Simulation summary

When Ca10Si6F (I-42m) is calculated with r2SCAN meta-GGA, the states at the Fermi level per eV per atom of its element (Ca 3d) is 0.38, the states at the Fermi level per eV per atom of its element (Si 3p) is 0.92 and the states at the Fermi level per eV per atom of its element (F 2p) is 0.010.
When La₄AuGa (P2₁/m) is calculated with r2SCAN meta-GGA, the states at the Fermi level per eV per atom of its element (La 5d) is 1.04, the states at the Fermi level per eV per atom of its element (La 4f) is 0.11, the states at the Fermi level per eV per atom of its element (Au 5d) is 0.078, the states at the Fermi level per eV per atom of its element (Ga 4s) is 0.025 and the states at the Fermi level per eV per atom of its element (Ga 4p) is 0.35.
When Pd₃Te (Fm-3m) is calculated with r2SCAN meta-GGA, the states at the Fermi level per eV per atom of its element (Pd 4d) is 0.34, the states at the Fermi level per eV per atom of its element (Te 5s) is 0.041 and the states at the Fermi level per eV per atom of its element (Te 5p) is 0.42.
We ran r2SCAN meta-GGA on La₃Pt₄Ga₇ (C2/m) and found that its states at the Fermi level per eV per atom of its element (La 5d) is 0.70, its states at the Fermi level per eV per atom of its element (La 4f) is 0.094, its states at the Fermi level per eV per atom of its element (Pt 5d) is 0.21, its states at the Fermi level per eV per atom of its element (Ga 4s) is 0.050 and its states at the Fermi level per eV per atom of its element (Ga 4p) is 0.42.
When LaMg₉Ag₂ (I4₁/amd) is calculated with r2SCAN meta-GGA, the states at the Fermi level per eV per atom of its element (La 5d) is 1.55, the states at the Fermi level per eV per atom of its element (La 4f) is 0.094 and the states at the Fermi level per eV per atom of its element (Ag 4d) is 0.025.
We ran r2SCAN meta-GGA on LaIrPdGe₂ (P4/nmm) and found that its states at the Fermi level per eV per atom of its element (La 5d) is 0.61, its states at the Fermi level per eV per atom of its element (La 4f) is 0.070, its states at the Fermi level per eV per atom of its element (Ir 5d) is 0.27, its states at the Fermi level per eV per atom of its element (Pd 4d) is 0.18, its states at the Fermi level per eV per atom of its element (Ge 4s) is 0.043 and its states at the Fermi level per eV per atom of its element (Ge 4p) is 0.27.
When MoRhIr₆ (P-6m2) is calculated with r2SCAN meta-GGA, the states at the Fermi level per eV per atom of its element (Mo 4d) is 0.74, the states at the Fermi level per eV per atom of its element (Rh 4d) is 1.44 and the states at the Fermi level per eV per atom of its element (Ir 5d) is 0.87.
When CuRh₅S₈ (F-43m) is calculated with r2SCAN meta-GGA, the states at the Fermi level per eV per atom of its element (Cu 3d) is 0.20, the states at the Fermi level per eV per atom of its element (Rh 4d) is 0.54 and the states at the Fermi level per eV per atom of its element (S 3p) is 0.36.